When Al2Ca4Cu3Nd4O16 (I4/mmm) is calculated with r2SCAN linear response, the Curie-Weiss temperature from linear response is -295 K, the magnon velocity from linear response is 186.7 km/s and the linear-response MFA antiferromagnetic transition temperature T_N is 472 K.
When CaMnO6Tc2 (P4_2/nmc) is calculated with r2SCAN linear response, the Curie-Weiss temperature from linear response is -611 K.
When Mn4Fe (I4/m) (transition: Néel) is calculated with r2SCAN linear response, the Curie-Weiss temperature from linear response is -2519 K.
We ran r2SCAN linear response on Fe2O3 (P-1) and found that its Curie-Weiss temperature from linear response is -1388 K, its TC^MFA (linear response) is 1319 K and its spin wave stiffness coefficient calculated by the linear-response method is 965 meV Å². In the lab, Fe2O3 (hematite, R-3c) shows a Curie-Weiss temperature of -2000 K.
We ran r2SCAN linear response on Ba2Cu2NaO5 (Immm) and found that its Curie-Weiss temperature from linear response is -9 K.
When CuLi3Mn4P4 (P-42m) (transition: Néel) is calculated with r2SCAN linear response, the Curie-Weiss temperature from linear response is -2949 K.